Simulation summary

crystal & symmetry & case & functional & remark & surface energy [J/m²] \\
\hline
FeNiSe4 & P21/c & (001) surface, 11.5 Å film & DFT (PBEsol) & - & 0.61 \\
rhombohedral ordered Ga$_{0.75}$Al$_{0.25}$P$_{0.75}$Sb$_{0.25}$(11$\bar{2}$0) surface & R3m & 6.0 Å film & DFT (r2SCAN) & - & 0.77 \\
rhombohedral Sr$_2$ScBiO$_6$(11$\bar{2}$0) surface & R$\bar{3}$ & 11.6 Å film & DFT (PBEsol) & - & 1.11 \\
cubic Mo$_3$Zn$_2$N(001) surface & P4$_1$32 & 8.4 Å film & vdW-DF-C09 & doubtful: it includes the strain energy of another functional's geometry & 3.12 \\
Ti3TaIn2C2 & P3m1 & (11-20) surface, 4.7 Å film & vdW-DF3-opt1 & doubtful: it includes the strain energy of another functional's geometry & 2.44 \\
tetragonal Sc$_2$PdCu(110) surface & P4/mmm & 4.6 Å film & hybrid DFT (HSE06) & doubtful: it includes the strain energy of another functional's geometry & 1.23 \\
hexagonal BaIrGa$_2$(10$\bar{1}$0) surface & P6$_3$/mmc & 7.4 Å film & hybrid DFT (HSE06) & doubtful: it includes the strain energy of another functional's geometry & 0.94 \\
monoclinic RuPSe(010) surface & P2$_1$/c & 8.9 Å film & r2SCAN+D3(BJ)-ATM & - & 1.47 \\
orthorhombic BaPtZn$_3$(010) surface & Cmc2$_1$ & 6.0 Å film & PET-OMAD-S (machine-learned potential) & - & 0.54 \\
tetragonal Al$_2$CO(110) surface & I$\bar{4}$2d & 9.4 Å film & DFT (PBEsol) & - & 1.99 \\
V2Ni13 & P-1 & (100) surface, 8.5 Å film & DFT (r2SCAN) & - & 2.75 \\
Mg4In2N & I41/amd & (110) surface, 6.2 Å film & DFT (r2SCAN) & - & 1.02 \\
cubic Ra$_2$LuMoO$_6$(110) surface & Fm$\bar{3}$m & 11.8 Å film & HISS & doubtful: it includes the strain energy of another functional's geometry & 1.10 \\
rhombohedral Ta$_6$Nb(11$\bar{2}$0) surface & R$\bar{3}$ & 12.3 Å film & DFT (PBEsol) & - & 2.91 \\
rhombohedral FeIr$_2$Pd(11$\bar{2}$0) surface & R3m & 5.4 Å film & hybrid DFT (HSE06) & doubtful: it includes the strain energy of another functional's geometry & 2.19 \\
hexagonal V$_4$AuAsN$_2$(11$\bar{2}$0) surface & P$\bar{6}$m2 & 7.5 Å film & PET-MAD-S 1.6 (machine-learned potential) & - & 1.77 \\